Simulation summary

Within PBEsol, atomic sulfur adsorbed on the (111) surface of copper (Cu) in Fm-3m (S adsorbed in a threefold fcc hollow at the close-packed B step (triangular microfacet), coordinated to 2 edge and 1 terrace Cu, one adsorbate every 7.6 Å along the step, unreconstructed stepped (332) with 11.7 Å wide terraces) (remark: not checked against measurements; on a coarse k-mesh; may be a saddle) is found to have a site energy referenced to the most favourable position at the step of 0.17 eV.

Atomic hydrogen adsorbed on the (0001) surface of elemental ruthenium (Ru) in P63/mmc (unreconstructed, with the B step (close-packed, with a triangular microfacet), on the vicinal (01-19) surface with terraces 10.5 Å wide on average, between A and B steps in turn, one H per 8.1 Å of step, with H at the step, bonded to 1 Ru of the terrace, 2 Ru of the step's foot and 1 Ru of the step's edge) was studied in PBEsol (remark: not checked against measurements; on a coarse k-mesh; may be a saddle), where its site energy referenced to the most favourable position at the step equals 0.32 eV.